First-principles data

crystal  symmetry  system  functional  electronic density of states near the Fermi level (within about 0.4 eV) [states/eV per atom]
hexagonal AsAuC2Ta4  No. 187  substitutional antimony impurity at the arsenic site (SbAs), 1 of 4 replaced  PBEsol  0.370